aqueous equilibrium [Ag(C₂O₄)(H₂O)₂]⁻ ⇌ [Ag(C₂O₄)(OH)]²⁻ + H₂O + H⁺, ligand, in any protonation state: oxalate
functional: PBE0-D3(BJ)/SMD//B3LYP-D4 with 12 explicit outer waters
remark: the same calculation in ωB97M-V/SMD missed its lab check; the method's mean absolute error on like measurements is 2.2 log units
dissociation constant (pKa, 25 °C): 8.0

dissociation step [Ru(H₂PO₄)₂(H₂O)₄]⁺ = [Ru(H₂PO₄)₂(OH)(H₂O)₃] + H⁺ (aqueous), ligand, in any protonation state: phosphate
functional: PBE0-D3(BJ)/SMD//B3LYP-D4 with 12 explicit outer waters
remark: the same calculation in ωB97M-V/SMD missed its lab check; the method's mean absolute error on like measurements is 2.2 log units
dissociation constant (pKa, 25 °C): 4.8

the aqueous equilibrium [Ge(C2H3O2)(C2H4O2)(OH)3] ⇌ [Ge(C2H3O2)2(OH)3]⁻ + H⁺, ligand, in any protonation state: acetate
functional: ωB97M-V/SMD//B3LYP-D4 with 12 explicit outer waters plus a DLPNO-CCSD(T) correction found without them
remark: the same calculation in ωB97M-V/SMD missed its lab check; the method's mean absolute error on like measurements is 1.9 log units
dissociation constant (pKa, 25 °C): 0.6

the aqueous equilibrium [Hg(C3H3O4)(OH)(H2O)2] ⇌ [Hg(C3H2O4)(OH)(H2O)]⁻ + H2O + H⁺, ligand, in any protonation state: malonate
functional: LC-ωPBE-D3(BJ)/SMD//B3LYP-D4 with no outer waters and a literature proton hydration energy
remark: the same calculation in ωB97M-V/SMD missed its lab check; the method's mean absolute error on like measurements is 4.1 log units
dissociation constant (pKa, 25 °C): 3.9

aqueous equilibrium [As(HPO₄)(OH)₄]⁻ ⇌ [AsO₂(HPO₄)(OH)]²⁻ + H₂O + H⁺, ligand, in any protonation state: phosphate
functional: r²SCAN-D4/SMD//B3LYP-D4 with no outer waters and a literature proton hydration energy
remark: the same calculation in ωB97M-V/SMD missed its lab check; the method's mean absolute error on like measurements is 4.0 log units
dissociation constant (pKa, 25 °C): 4.2

reaction [Hf(C₂O₄)(H₂O)₆]²⁺ ⇌ [Hf(C₂O₄)(OH)(H₂O)₄]⁺ + H₂O + H⁺ in aqueous solution, ligand, in any protonation state: oxalate
functional: LC-ωPBE-D3(BJ)/SMD//B3LYP-D4 with no outer waters and a literature proton hydration energy
remark: the same calculation in ωB97M-V/SMD missed its lab check; the method's mean absolute error on like measurements is 4.1 log units
dissociation constant (pKa, 25 °C): -3.4

the aqueous equilibrium [B(H2PO4)(OH)2(H2O)] ⇌ [B(HPO4)(OH)2]⁻ + H2O + H⁺, ligand, in any protonation state: phosphate
functional: PBE0-D3(BJ)/SMD//B3LYP-D4 with 12 explicit outer waters
remark: the same calculation in ωB97M-V/SMD missed its lab check; the method's mean absolute error on like measurements is 2.2 log units
dissociation constant (pKa, 25 °C): -1.1

deprotonation of [Sn(C₂O₄)(H₂O)₂] in water to give [Sn(C₂O₄)(OH)]⁻, H₂O and H⁺, ligand, in any protonation state: oxalate
functional: LC-ωPBE-D3(BJ)/SMD//B3LYP-D4 with no outer waters and a literature proton hydration energy
remark: the same calculation in ωB97M-V/SMD missed its lab check; the method's mean absolute error on like measurements is 4.1 log units
dissociation constant (pKa, 25 °C): 3.9

the aqueous equilibrium [TeO(C2H4NO2)(OH)4]⁻ ⇌ [TeO2(C2H4NO2)(OH)3]²⁻ + H⁺, ligand, in any protonation state: glycinate
functional: ωB97M-V/SMD//B3LYP-D4 with 12 explicit outer waters plus a DLPNO-CCSD(T) correction found without them
remark: the same calculation in ωB97M-V/SMD missed its lab check; the method's mean absolute error on like measurements is 1.9 log units
dissociation constant (pKa, 25 °C): 8.9

aqueous equilibrium [Zr(C₂H₃O₂)(OH)(H₂O)₅]²⁺ + H₂O ⇌ [Zr(C₂H₃O₂)(OH)₂(H₂O)₅]⁺ + H⁺, ligand, in any protonation state: acetate
functional: LC-ωPBE-D3(BJ)/SMD//B3LYP-D4 with no outer waters and a literature proton hydration energy
remark: the same calculation in ωB97M-V/SMD missed its lab check; the method's mean absolute error on like measurements is 4.1 log units
dissociation constant (pKa, 25 °C): 5.4

deprotonation of [Sn(C₆H₄O₂)(H₂O)₂] in water to give [Sn(C₆H₄O₂)(OH)]⁻, H₂O and H⁺, ligand, in any protonation state: catecholate
functional: PBE0-D3(BJ)/SMD//B3LYP-D4 with 12 explicit outer waters
remark: the same calculation in ωB97M-V/SMD missed its lab check; the method's mean absolute error on like measurements is 2.2 log units
dissociation constant (pKa, 25 °C): 5.2

reaction [Sr(C₂H₇O₇P₂)(H₂O)₆]⁺ ⇌ [Sr(C₂H₆O₇P₂)(H₂O)₅] + H₂O + H⁺ in aqueous solution, ligand, in any protonation state: 1-hydroxyethane-1,1-diphosphonate
functional: PBE0-D3(BJ)/SMD//B3LYP-D4 with 12 explicit outer waters
remark: the same calculation in ωB97M-V/SMD missed its lab check; the method's mean absolute error on like measurements is 2.2 log units
dissociation constant (pKa, 25 °C): 1.0

dissociation of aqueous [ScCl(H₂O)₅]²⁺ into [ScCl(OH)(H₂O)₄]⁺ and H⁺
functional: PBE0-D3(BJ)/SMD//B3LYP-D4 with 12 explicit outer waters
remark: the same calculation in ωB97M-V/SMD missed its lab check; the method's mean absolute error on like measurements is 2.2 log units
dissociation constant (pKa, 25 °C): 1.7

dissociation of aqueous [Co(H₃SiO₄)(H₂O)₅]²⁺ into [Co(H₃SiO₄)(OH)(H₂O)₄]⁺ and H⁺, ligand, in any protonation state: silicate
functional: PBE0-D3(BJ)/SMD//B3LYP-D4 with no outer waters and a literature proton hydration energy
remark: the same calculation in ωB97M-V/SMD missed its lab check; the method's mean absolute error on like measurements is 4.1 log units
dissociation constant (pKa, 25 °C): -0.2

dissociation of aqueous [Ti(C₂H₄NO₂)₂(OH)₂] into H⁺ and [TiO(C₂H₄NO₂)₂(OH)]⁻, ligand, in any protonation state: glycinate
functional: ωB97M-V/C-PCM//B3LYP-D4 with no outer waters and a literature proton hydration energy
remark: the same calculation in ωB97M-V/SMD missed its lab check
dissociation constant (pKa, 25 °C): 7.3

deprotonation of [Zr(H₃SiO₄)₂(OH)₂(H₂O)₃] in water to give [Zr(H₃SiO₄)₂(OH)₃(H₂O)]⁻, H₂O and H⁺, ligand, in any protonation state: silicate
functional: PBE0-D3(BJ)/SMD//B3LYP-D4 with 12 explicit outer waters
remark: the same calculation in ωB97M-V/SMD missed its lab check; the method's mean absolute error on like measurements is 2.2 log units
dissociation constant (pKa, 25 °C): 4.3

dissociation of aqueous [Sc(H₃SiO₄)(H₂O)₅]²⁺ into [Sc(H₃SiO₄)(OH)(H₂O)₄]⁺ and H⁺, ligand, in any protonation state: silicate
functional: ωB97M-V/SMD//B3LYP-D4 with 12 explicit outer waters plus a DLPNO-CCSD(T) correction found without them
remark: the same calculation in ωB97M-V/SMD missed its lab check; the method's mean absolute error on like measurements is 1.9 log units
dissociation constant (pKa, 25 °C): 2.7

dissociation of aqueous [Mg(SO₄)(H₂O)₅] into H⁺ and [Mg(SO₄)(OH)(H₂O)₄]⁻, ligand, in any protonation state: sulfate
functional: ωB97M-V/SMD//B3LYP-D4 with no outer waters and a literature proton hydration energy
remark: this method missed its lab check; the method's mean absolute error on like measurements is 4.1 log units
dissociation constant (pKa, 25 °C): 13.4
standard reaction Gibbs energy at 25 °C: 76.6 kJ mol⁻¹

the aqueous equilibrium [Mg(C2H3O2)(H2O)5]⁺ ⇌ [Mg(C2H3O2)(OH)(H2O)4] + H⁺, ligand, in any protonation state: acetate
functional: PBE0-D3(BJ)/SMD//B3LYP-D4 with 12 explicit outer waters
remark: the same calculation in ωB97M-V/SMD missed its lab check; the method's mean absolute error on like measurements is 2.2 log units
dissociation constant (pKa, 25 °C): 9.0

dissociation of aqueous [Co(C₂H₃N₃)₂(H₂O)₄]²⁺ into [Co(C₂H₂N₃)(C₂H₃N₃)(H₂O)₄]⁺ and H⁺, ligand, in any protonation state: 1,2,4-triazole
functional: r²SCAN-D4/SMD//B3LYP-D4 with no outer waters and a literature proton hydration energy
remark: the same calculation in ωB97M-V/SMD missed its lab check; the method's mean absolute error on like measurements is 4.0 log units
dissociation constant (pKa, 25 °C): 5.8

dissociation step [Mn(C₃H₃O₄)(H₂O)₄]⁺ = [Mn(C₃H₂O₄)(H₂O)₄] + H⁺ (aqueous), ligand, in any protonation state: malonate
functional: r²SCAN-D4/SMD//B3LYP-D4 with 12 explicit outer waters
remark: the same calculation in ωB97M-V/SMD missed its lab check; the method's mean absolute error on like measurements is 2.6 log units
dissociation constant (pKa, 25 °C): 1.0

dissociation step [Sr(C₅H₇O₂)(H₂O)₆]⁺ = [Sr(C₅H₇O₂)(OH)(H₂O)₅] + H⁺ (aqueous), ligand, in any protonation state: acetylacetonate
functional: r²SCAN-D4/SMD//B3LYP-D4 with no outer waters and a literature proton hydration energy
remark: the same calculation in ωB97M-V/SMD missed its lab check; the method's mean absolute error on like measurements is 4.0 log units
dissociation constant (pKa, 25 °C): 17.2

dissociation of aqueous [Cd(C₂H₆O₇P₂)(H₂O)₄] into H⁺ and [Cd(C₂H₅O₇P₂)(H₂O)₄]⁻, ligand, in any protonation state: 1-hydroxyethane-1,1-diphosphonate
functional: PBE0-D3(BJ)/SMD//B3LYP-D4 with no outer waters and a literature proton hydration energy
remark: the same calculation in ωB97M-V/SMD missed its lab check; the method's mean absolute error on like measurements is 4.1 log units
dissociation constant (pKa, 25 °C): 7.9

the aqueous equilibrium [SnCl2(H2O)] ⇌ [SnCl2(OH)]⁻ + H⁺
functional: PBE0-D3(BJ)/SMD//B3LYP-D4 with 12 explicit outer waters
remark: the same calculation in ωB97M-V/SMD missed its lab check; the method's mean absolute error on like measurements is 2.2 log units
dissociation constant (pKa, 25 °C): 3.7

dissociation step [Cr(C₂O₄)(H₂O)₄]⁺ = [Cr(C₂O₄)(OH)(H₂O)₃] + H⁺ (aqueous), ligand, in any protonation state: oxalate
functional: PBE0-D3(BJ)/SMD//B3LYP-D4 with no outer waters and a literature proton hydration energy
remark: the same calculation in ωB97M-V/SMD missed its lab check; the method's mean absolute error on like measurements is 4.1 log units
dissociation constant (pKa, 25 °C): 1.8

dissociation of aqueous [Sn(H₂PO₄)(OH)₃(H₂O)₂] into H⁺ and [Sn(HPO₄)(OH)₃(H₂O)₂]⁻, ligand, in any protonation state: phosphate
functional: ωB97M-V/SMD//B3LYP-D4 with no outer waters and a literature proton hydration energy
remark: this method missed its lab check; the method's mean absolute error on like measurements is 4.1 log units
dissociation constant (pKa, 25 °C): 0.3
standard reaction Gibbs energy at 25 °C: 1.7 kJ mol⁻¹

dissociation of [Bi(C₂H₆O₇P₂)(H₂O)₆]⁺ into [Bi(C₂H₅O₇P₂)(H₂O)₄], 2 H₂O and H⁺ in aqueous solution, ligand, in any protonation state: 1-hydroxyethane-1,1-diphosphonate
functional: ωB97M-V/C-PCM//B3LYP-D4 with no outer waters and a literature proton hydration energy
remark: the same calculation in ωB97M-V/SMD missed its lab check
dissociation constant (pKa, 25 °C): -4.8

the aqueous equilibrium [Ta(C6H5O7)(OH)3]⁻ ⇌ [TaO(C6H5O7)(OH)2]²⁻ + H⁺, ligand, in any protonation state: citrate
functional: r²SCAN-D4/SMD//B3LYP-D4 with 12 explicit outer waters
remark: the same calculation in ωB97M-V/SMD missed its lab check; the method's mean absolute error on like measurements is 2.6 log units
dissociation constant (pKa, 25 °C): 5.8

aqueous equilibrium [Cu(C10H12N2O8)]²⁻ + H2O ⇌ [Cu(C10H12N2O8)(OH)]³⁻ + H⁺, ligand, in any protonation state: ethylenediaminetetraacetate
functional: ωB97M-V/SMD//B3LYP-D4 with no outer waters and a literature proton hydration energy
remark: this method missed its lab check; the method's mean absolute error on like measurements is 4.1 log units
dissociation constant (pKa, 25 °C): 17.1
standard reaction Gibbs energy at 25 °C: 97.7 kJ mol⁻¹

dissociation step [Pb(C₆H₅O₂)(H₂O)₂]⁺ = [Pb(C₆H₄O₂)(H₂O)₂] + H⁺ (aqueous), ligand, in any protonation state: catecholate
functional: ωB97M-V/SMD//B3LYP-D4 with 12 explicit outer waters plus a DLPNO-CCSD(T) correction found without them
remark: the same calculation in ωB97M-V/SMD missed its lab check; the method's mean absolute error on like measurements is 1.9 log units
dissociation constant (pKa, 25 °C): 3.1

dissociation equilibrium [Bi(C₆H₅O₂)(H₂O)₆]²⁺ ⇄ H⁺ + [Bi(C₆H₄O₂)(H₂O)₃]⁺ + 3 H₂O in aqueous medium, ligand, in any protonation state: catecholate
functional: ωB97M-V/C-PCM//B3LYP-D4 with no outer waters and a literature proton hydration energy
remark: the same calculation in ωB97M-V/SMD missed its lab check
dissociation constant (pKa, 25 °C): -10.6

the aqueous equilibrium [Ag(SO4)(H2O)3]⁻ ⇌ [Ag(SO4)(OH)]²⁻ + 2 H2O + H⁺, ligand, in any protonation state: sulfate
functional: ωB97M-V/C-PCM//B3LYP-D4 with no outer waters and a literature proton hydration energy
remark: the same calculation in ωB97M-V/SMD missed its lab check; a structure keeps a stray imaginary mode
dissociation constant (pKa, 25 °C): 14.3